Simulation summary

According to DFT (PBEsol), α-In2Se3-type Al2S2Se QL, atomic order S-Al-Se-Al-S (bottom first) (in a form that is polar, but stacked as AbBaC, on its own relaxed lattice) (remark: not checked against measurements) has a total-energy difference E − E(polar) of -9.20 meV per 5-atom cell.